Calculated properties

compound; case; method; remark; valence band maximum below the vacuum level [eV]
In3TeSeS; sheet; r²SCAN; -; 6.04
HfZrSe4; sheet; GGA-PBE; -; 5.59
PbSe (lead selenide); sheet, biaxial strain ε_∥ = +1.2%; optB88-vdW; -; 4.81
CaCdCl4; sheet, uniaxial ΔL/L_0 = -1.5% along the in-plane direction orthogonal to a shortest lattice vector; HSE; -; 9.03
CaBr2 (calcium bromide); sheet, same cell size and shape as PbBr2; PBE0@PBE; -; 8.70
WTe2 (tungsten ditelluride); sheet; r²SCAN; -; 4.87
GeBiSbTe4; sheet, +1% biaxial strain in its plane; GGA-PBE; doubtful: the k-points may have missed a band edge, or a crossing of bands; 5.29
SnSe (tin selenide); sheet; LDA; -; 4.63
NiClI; sheet, biaxial strain ε_∥ = +0.5%; GGA-PBEsol; doubtful; 5.89
As2SeTe2; sheet, same cell size and shape as Sb2SeTe2; GGA-PBE; -; 5.09
InI; sheet; PW91; -; 4.68
As2Sb2Se3Te3; sheet; GGA-PBEsol; doubtful; 5.09
GeSe (germanium selenide); sheet, biaxial strain ε_∥ = +6%; GGA-PBE; -; 5.25
SnGeBi4Te8; sheet, uniaxial ΔL/L_0 = +1% along the in-plane direction orthogonal to a shortest lattice vector; HSEsol; doubtful: the k-points may have missed a band edge, or a crossing of bands; 5.41
GaTe; sheet; GGA-PBEsol; -; 5.35
In4Ga2Se5S; sheet, biaxial strain ε_∥ = +0.75%; PBE+D3; doubtful; 5.75